{"compound": "amorphous InGaZnO4 of low density (4.75 g/cm³)", "system": "O atom (of those within 4 Å) whose 1s level changes most at an O vacancy (charge 0)", "method": "r2SCAN with a full core hole", "remark": "such values missed their lab check; a learned potential made the glass; some sites aren't minima in HSE06; some sites include a lasting rearrangement of the glass", "shift of the onset of the O K-edge absorption (relative to the same atom without the defect, mean over 15 sites) [eV]": -0.34, "shift of the onset of the O K-edge absorption (relative to the same atom without the defect, lowest of 15 sites) [eV]": -1.09, "shift of the onset of the O K-edge absorption (relative to the same atom without the defect, highest of 15 sites) [eV]": 0.25, "scatter (1σ) of the shift of the onset of the O K-edge absorption (over 15 sites) [eV]": 0.40, "shift of the onset of the O K-edge absorption (relative to the same atom without the defect, mean over the 3 sites where it's bonded to 2 In and 1 Ga) [eV]": -0.25, "shift of the onset of the O K-edge absorption (relative to the same atom without the defect, mean over the 4 sites where it's bonded to 1 In, 1 Ga and 1 Zn) [eV]": -0.53}